Computed values

| formula | space group | theory | compression modulus [GPa] |
|---|---|---|---|
| Cu5Ge | R32 | PET-OMat-S (machine-learned potential) | 127 |
| rhombohedral ordered Cd₀.₂₅Zn₀.₇₅O | R3̄m | DFT-PBEsol | 175 |
| orthorhombic CuAg | Pmmn | r²SCAN+SOC | 124 |
| orthorhombic ordered Cs₀.₂₅Rb₀.₅Li₀.₂₅F | Imm2 | DFT-HSE06 | 26 |
| tetragonal Sc₂InYN₄ | P4mm | DFT-PBEsol | 182 |
| monoclinic AlIn₂Se₂S₂ | C2/m | PET-OMat-S (machine-learned potential) | 47 |
| cubic VRhSn | F4̄3m | DFT-r2SCAN | 162 |
| trigonal MgPb₃Sn₂S₆ | P3m1 | PET-OMAD-S (machine-learned potential) | 58 |
| tetragonal Pt₈Sn | I4/mmm | PET-OMat-S (machine-learned potential) | 221 |
| trigonal ordered In₀.₅Al₀.₅MoO₄ | P3̄m1 | DFT-PBEsol | 45 |
| triclinic Sn₂TaSb₃O₁₂ | P1 | DFT-PBEsol | 105 |
| Ta2Ti2GeSi | P4mm | DFT-HSE06 | 185 |
| rhombohedral KLa₂FeO₆ | R3̄ | DFT-PBEsol | 66 |
| monoclinic ordered AlP₀.₂₅As₀.₂₅Sb₀.₅ | Cm | MACE-MPA-0 (machine-learned potential) | 64 |
| orthorhombic Sr₂PdPtAg₂Ge₄ | C222 | MACE-MPA-0 (machine-learned potential) | 67 |
| trigonal AgCu₄Al₃ | P3m1 | MACE-MPA-0 (machine-learned potential) | 104 |
| CuIn2BiSe2 | I-4m2 | SOGGA | 52 |
| orthorhombic Sr₂Cu₂Al | Immm | DFT-PBEsol | 35 |
| orthorhombic WNi₂ | Immm | DFT-HSE06 | 279 |
| trigonal V₂Fe | P3̄m1 | PET-OMat-S (machine-learned potential) | 197 |
| hexagonal ordered SrCuSi₀.₅Ge₀.₅ | P6̄m2 | DFT-r2SCAN | 61 |
| hexagonal Ti₂WCu₆ | P6/mmm | EAM (force field) | 125 |
| tetragonal Hf₂TiRh₃ | P4/mmm | PET-OMat-S (machine-learned potential) | 179 |
| monoclinic gold(III) phosphate (AuPO₄) | C2/c | DFT-PBEsol | 30 |
| monoclinic BiSb₃Se₆ | Pm | PET-MAD-S 1.6+D3(BJ) (machine-learned potential) | 35 |
| tetragonal Ta₂Pb | I4/mmm | optB88-vdW | 140 |
| tetragonal ordered Mg₀.₂₅Cd₀.₂₅Hg₀.₅S | I4̄2m | PET-OMAD-S (machine-learned potential) | 58 |
| Al4Sn2TeS | I-4 | PET-MAD-S 1.6 (machine-learned potential) | 48 |
| tetragonal ordered AlP₀.₄Sb₀.₆ | I4̄m2 | PET-OMat-S+D3(BJ) (machine-learned potential) | 65 |
| monoclinic Sr₂CdPbS₄ | P2/m | PET-OMAD-S (machine-learned potential) | 58 |
| CrVO4-type gallium phosphate | Cmcm | DFT-PBEsol | 114 |
| rhombohedral In₇P₄As₂Sb | R3m | PET-OMat-S (machine-learned potential) | 50 |